{"compound": "orthorhombic NaHCl2", "space_group": "Pnnm, #58", "method": "TASK", "hole mass (harmonic mean over directions) [m_e]": 2.010}
{"compound": "trigonal ordered Pb2MgSe2.5Te0.5", "space_group": "P-3m1, #164", "method": "r²SCAN", "hole mass (harmonic mean over directions) [m_e]": 0.174, "shear modulus (Hill average) [GPa]": 28.98, "Young's modulus (Hill average) [GPa]": 73.58, "elastic constant C11 [GPa]": 85.28, "elastic constant C12 [GPa]": 33.55}
{"compound": "monoclinic C8H6Se2", "space_group": "P21/c, #14", "method": "GLLB-SC", "hole mass (harmonic mean over directions) [m_e]": 3.748}
{"compound": "monoclinic C6H4Br2O2Se", "space_group": "Pc, #7", "system": "pressure: 1.5 GPa", "method": "HSE06+D3(BJ)", "remark": "doubtful", "hole mass (harmonic mean over directions) [m_e]": 4.165}
{"compound": "LiGaSe2", "space_group": "Pccm", "method": "r2SCAN+D3(BJ)", "hole mass (harmonic mean over directions) [m_e]": 0.551, "energy relative to the Ibam order [meV/atom]": 22.02}
{"compound": "cubic KPN2", "space_group": "Fd-3m, #227", "method": "GGA-PBEsol", "remark": "doubtful", "hole mass (harmonic mean over directions) [m_e]": 0.707}
{"compound": "tetragonal Mg3S2Se", "space_group": "P-4m2, #115", "method": "GGA-PBEsol", "remark": "doubtful", "hole mass (harmonic mean over directions) [m_e]": 1.116}
{"compound": "monoclinic ordered Ba2CaSn0.5Ge0.5Te4", "space_group": "C2/m, #12", "method": "r²SCAN", "remark": "doubtful", "hole mass (harmonic mean over directions) [m_e]": 0.695}
{"compound": "cubic C4H12Br4FeP", "space_group": "F-43m, #216", "system": "pressure: 0.5 GPa", "method": "rVV10", "hole mass (harmonic mean over directions) [m_e]": 0.983, "largest spin moment on one atom [μB]": 3.664}
{"compound": "YGa5AlN7", "space_group": "R3m", "system": "on the lattice of YSc5AlN7", "method": "r²SCAN", "hole mass (harmonic mean over directions) [m_e]": 1.718}
{"compound": "monoclinic ordered CuGaSi0.5Ge0.5Se4", "space_group": "C2, #5", "method": "r²SCAN", "hole mass (harmonic mean over directions) [m_e]": 0.416}
{"compound": "rhombohedral SnPb4S2Se3", "space_group": "R-3m, #166", "method": "r²SCAN", "remark": "doubtful", "hole mass (harmonic mean over directions) [m_e]": 0.127}
{"compound": "pseudobrookite-type aluminum titanate", "method": "TASK", "hole mass (harmonic mean over directions) [m_e]": 1.078}
{"compound": "Mg2In2Se3Te2", "space_group": "P-3m1", "system": "on the lattice of Mg2In2S3Te2", "method": "BEEF-vdW", "hole mass (harmonic mean over directions) [m_e]": 0.268}
{"compound": "h-tungsten trioxide", "space_group": "P6/mmm, #191", "system": "biaxially strained by +2% in the (11-20) plane, cell otherwise fixed", "method": "r²SCAN", "remark": "doubtful", "hole mass (harmonic mean over directions) [m_e]": 1.917}
{"compound": "tetragonal SrLi2GeSe4", "space_group": "I-42m, #121", "system": "pressure: 2 GPa", "method": "GGA-PBEsol", "hole mass (harmonic mean over directions) [m_e]": 0.540, "median energy of the optical transitions [eV]": 5.190}
{"compound": "tetragonal ScNa2H5", "space_group": "P4/mmm, #123", "method": "LDA", "hole mass (harmonic mean over directions) [m_e]": 0.732}
{"compound": "monoclinic C2H8N2", "space_group": "P21/c, #14", "system": "pressure: 3 GPa", "method": "TASK", "remark": "doubtful", "hole mass (harmonic mean over directions) [m_e]": 1.093}
{"compound": "monoclinic La2Zr2O7 (lanthanum zirconate)", "space_group": "C2/m, #12", "system": "(001) biaxial strain, ε = -1.5%", "method": "GGA-PBEsol", "remark": "doubtful", "hole mass (harmonic mean over directions) [m_e]": 1.582}
{"compound": "monoclinic Cu2MgSiSSe3", "space_group": "Cm, #8", "system": "(001) biaxial strain, ε = -0.8%", "method": "MS2", "hole mass (harmonic mean over directions) [m_e]": 0.541}
{"compound": "rhombohedral TiMn2ZnO6", "space_group": "R3, #146", "system": "(0001) biaxial strain, ε = -1.5%", "method": "r²SCAN", "remark": "doubtful", "hole mass (harmonic mean over directions) [m_e]": 2.340}
{"compound": "rhombohedral WMoTl2BaO8", "space_group": "R3m, #160", "method": "BLYP", "hole mass (harmonic mean over directions) [m_e]": 1.311}
{"compound": "monoclinic C6H6N2O4S", "space_group": "Cc, #9", "method": "GLLB-SC", "remark": "doubtful", "hole mass (harmonic mean over directions) [m_e]": 3.215}
{"compound": "triclinic C9H4Cl3IO", "space_group": "P-1, #2", "system": "pressure: 1.5 GPa", "method": "N12", "hole mass (harmonic mean over directions) [m_e]": 2.465}